Simulation summary

RPBE gives the Σ3 (33-2)/(-1 -1 14) [1-10] asymmetric tilt GB in bcc Mo (remark: the same calculation in r2SCAN missed its lab check) an EGB of 1.137 J/m2.
a collision-limit estimate on ωB97M-V//PBE0-D3(BJ) gives the gas-phase reaction InH2(NHtBu) → InH2 + NHtBu (remark: not checked against measurements) a log10(k∞,max/s⁻¹) at 200 °C of -14.1, a log10(k∞,max/s⁻¹) at 300 °C of -8.4 and a log10(k∞,max/s⁻¹) at 400 °C of -4.4.